Simulation summary

α-cristobalite SiO2(101) with 4.9 single silanols per nm², C atom (in C4H12N2Sn; bonded to 3 H and N; C-N 1.44 Å) of the adsorbed product of the step O-Sn(NMe2)3* + H → O-Sn(NMe2)2* + HNMe2 (earlier: Sn(NMe2)4 binds at O-H and loses NMe2 as HNMe2), coverage 0.61 per nm² by HSE06 ΔSCF on r²SCAN+rVV10 geometries (remark: its lab check passed, but had no case like this; the product may have lower forms) -> C 1s core-electron binding energy (CEBE) from the adsorbate-free substrate's vacuum level on a scale anchored to one measured line 291.56 eV